Computed values

Compound	Symmetry	Functional	Result
B$_{4}$PoO$_{8}$	C2/c, #15	DFT (r2SCAN)	field gradient Vzz (Po) 57.9 ×10²¹ V/m²; field gradient's asymmetry (Po) 0.85
ThB$_{12}$ (thorium dodecaboride)	Fm$\bar{3}$m, #225	DFT (r2SCAN)	field gradient Vzz (Th) 0.00 ×10²¹ V/m²; field gradient Vzz (B) 0.76 ×10²¹ V/m²; field gradient's asymmetry (B) 1; quadrupole coupling size (B) 0.744 MHz; highest NQR line (B) 0.429 MHz